compound & symmetry & system & functional & remark & result \\
\hline
α-quartz SiO2(0001) with 9.7 geminal silanols per nm² & - & etch step (*O)2SiF2 + CHF3(g) → (*O)SiF3 + *OCHF2 (CHF3 breaking the Si-O back bond), 1.44 nm² cell & transition-state theory on HSE06-D3(BJ)//r²SCAN+rVV10 & r2SCAN+rVV10 missed its lab check on barriers & log₁₀ of the barrier-crossing rate (s⁻¹ per free site) from the gas phase at 25 °C and 1 Torr -50.0; log₁₀ of the barrier-crossing rate (s⁻¹ per free site) from the gas phase at 250 °C and 1 Torr -28.5; log₁₀ of the barrier-crossing rate (s⁻¹ per free site) from the gas phase at 600 °C and 1 Torr -16.8; log base 10 of the per-second reaction rate constant of the adsorbed species at 25 °C -43.7; log base 10 of the per-second reaction rate constant of the adsorbed species at 250 °C -20.6; log base 10 of the per-second reaction rate constant of the adsorbed species at 600 °C -8.3 \\
organosilica glass (SiCOH) with equimolar CH3 and Si (model composition Si22C22O33H66) & - & reaction Si-CH3 + NH3 → Si-NH2 + CH4 of one molecule with one Si-CH3 bond, at one 1.84 Å bond picked for a low product, with the attacked Si bonded to 3 O and 1 C, and the leaving C to 3 H and 1 Si at angles of 110°, 112° and 112° to the bond, with the molecule beside it, before it reacts & r²SCAN+rVV10 & the glass is a bond-switching model & attacked-Si Bader charge 3.15 e; Bader charge of the leaving carbon -0.75 e; net Bader charge on the reacting molecule's N -1.20 e; partial charge (Bader) on the transferred H 0.38 e \\
the gas-phase dissociation LuH2 → LuH + H & - & - & r²SCAN-D4//ωB97X-D3(BJ) & not checked against measurements & BDE(0 K) 2.59 eV \\
amorphous In-Ga-O with In:Ga = 1:1 & - & In atom (neighbours O at 2.09, 2.10, 2.11, 2.28 and 2.36 Å; nearest metal Ga at 2.81 Å; 2.66 Å from the defect) at interstitial H (charge +1; as a hydroxyl; nearest metals In at 2.7 Å, In at 2.7 Å, Ga at 2.8 Å, In at 2.8 Å and In at 2.9 Å) & r²SCAN & not checked against measurements; a learned potential made the glass; includes a lasting rearrangement of the glass; without the cell's charged background, about 0.2 eV higher per unit of positive charge; with the core hole its sign may differ & initial-state In 1s core-level binding energy shift relative to the In average in the defect-free film 0.44 eV; In 1s binding energy shift without final-state effects, relative to the same atom in the absence of the defect 0.47 eV \\
silicon-rich hydrogenated amorphous silicon nitride (SiN:H) with 13% H (modelled as Si52N56H16) & - & reaction Si-H + HF → Si-F + H2 of one molecule with one Si-H bond, at one 1.48 Å bond picked as typical, with the attacked Si bonded to 1 H, 2 N and 1 Si, and the leaving H to 1 Si & transition-state theory on r²SCAN+rVV10 & not checked against measurements; the glass is a bond-switching model; no tunnelling or back reaction & log10 prefactor (s⁻¹, incl. ZPE term, 25 °C) 13.6; log10(k/s⁻¹) at 400 °C, with the molecule already next to the bond -2.4; log10 of the rate in s⁻¹, normalized per bond, at the equilibrium gas loading for 1 bar and 400 °C -3.7; log10 prefactor (s⁻¹, incl. ZPE term, 400 °C) 13.1; log10(k/s⁻¹) at 900 °C, with the molecule already next to the bond 4.1; log10 of the rate in s⁻¹, normalized per bond, at the equilibrium gas loading for 1 bar and 900 °C 0.4 \\
gaseous IrI2 & - & name: iridium diiodide & PBE0-D3(BJ)//ωB97X-D3(BJ) & not checked against measurements; a ground state's spin is unsure & adiabatic ionisation energy 8.96 eV \\
single gas-phase pair of neutral Tl and Pb atoms & - & lowest-energy electronic solution found, classical scattering integral over the repulsive part of the pair potential, energy as E_CM & scalar-relativistic r²SCAN & not checked against measurements & MTCS at 100 eV 6.33 Å²; MTCS at 300 eV 4.25 Å²; MTCS at 1000 eV 2.52 Å²; MTCS at 3000 eV 1.45 Å² \\
interstitial Cl atom beneath the C54-TiSi2(111) surface with Si termination & - & axes a < b < c, 1.5 Cl atoms/nm², most stable site 2.15 to 4.3 Å deep & rev-vdW-DF2 & the clean surface is partly reconstructed; metastable, as a structure with a displaced host atom lies over 1 eV lower & ν_min(Cl) (lowest of 3 modes, fixed host) 211 1/cm; ν_mid(Cl) (middle of 3 modes, fixed host) 241 1/cm; highest of the three vibrational frequencies of Cl (host atoms fixed) 313 1/cm \\
gas-phase reaction Hf(CH3)2Cp2 + cyclo[NHSiH2NHSiH2] → Hf(cyclo[NSiH2NHSiH2])(CH3)2Cp + CpH & - & second reactant: a molecular model of a silazane ring of two Si; surface modeled: silicon nitride & PW6B95-D3(BJ)//ωB97X-D3(BJ) & not checked against measurements; a structure keeps a stray imaginary mode & ΔH_rxn at 298 K 67.0 kJ/mol \\
WO3 & P21/c & Al_W & DD-RSH-CAM & this charge state isn't settled & distance between Al and its nearest neighbor O in the 0 charge state 1.73 Å; Al displacement from the ideal lattice site, charge state 0 0.52 Å; distance between Al and its nearest neighbor O in the -2 charge state 1.87 Å; Al displacement from the ideal lattice site, charge state -2 0.26 Å; distance between Al and its nearest neighbor O in the -3 charge state 1.83 Å; Al displacement from the ideal lattice site, charge state -3 0.06 Å \\
asymmetric 40.5° grain boundary (5 -14 3)/(-5 -13 6) (Σ23) in bcc W & - & - & PBEsol with spin–orbit coupling + Landauer transport & the same calculation in r2SCAN missed its lab check & Sharvin-corrected specific resistance 1.71 fΩ m²; mean reflection coefficient for electrons arriving from the (5 -14 3) grain 57.8 %; mean reflection coefficient for electrons arriving from the (-5 -13 6) grain 57.0 %; conductance per area from the Landauer formula 0.3367 ×10¹⁵ S/m² \\
OH-terminated α-Al2O3(0001) with a bridging-OH coverage of 15.3 per nm² & - & reaction O-H* + HfI4 → O-HfI3* + HI (first ligand exchange), A = 1.37 nm² per surface cell & ωB97M-V//r²SCAN+rVV10 & r2SCAN+rVV10 missed its lab check on barriers; a lower path may exist; a more strongly bound state lies off this path & barrier height referenced to the adsorbed state 1.30 eV \\
free-standing (111)-cut slab of CaF₂-type CeO2 (Fm-3m) containing 5 cation planes & - & adsorbate density 1 H2O/51 Å² on each face & r²SCAN on r²SCAN+rVV10 geometries & not checked against measurements & energy relative to the bulk cubic (fluorite, Fm-3m) phase and free H2O at 0 K 208.1 meV per cation \\
single gas-phase pair of neutral Ar and Pd atoms & - & most stable electronic state found, E = 0 for the dissociated atoms & scalar-relativistic Hartree-Fock & not checked against measurements & interaction energy at a separation of 0.25 Å 8770.9 eV; interaction energy at a separation of 0.3 Å 5849.1 eV; interaction energy at a separation of 0.35 Å 4022.0 eV; interaction energy at a separation of 0.4 Å 2800.4 eV; interaction energy at a separation of 0.45 Å 2015.1 eV; interaction energy at a separation of 0.5 Å 1489.8 eV \\
otherwise H-terminated Si(001)-(2×1) with rebonded SB steps & - & reaction Ge2H6(g) → GeH3* + GeH3* (dissociative adsorption) at the two atoms of the upper terrace's last dimer (bare Si and bare Si), A = 4.73 nm² per surface cell & HSE06-D3(BJ)//r²SCAN+rVV10 with a ωB97M-V cluster correction & not checked against measurements & adsorption energy before reaction (negative if bound) -0.49 eV \\
RhSi & P213 & interstitial Cl & RPBE & not checked against measurements; a host atom left its site as it relaxed; may not be converged with the cell's size & ΔE_f relative to the most stable Cl site (Rh-rich limit set by E_f = 0 for a native defect) 4.55 eV; ΔE_f relative to the most stable Cl site (Si-rich limit set by E_f = 0 for a native defect) 3.39 eV; relative formation energy of Cl (most stable site = 0) at chemical potentials midway between the two limits 3.56 eV \\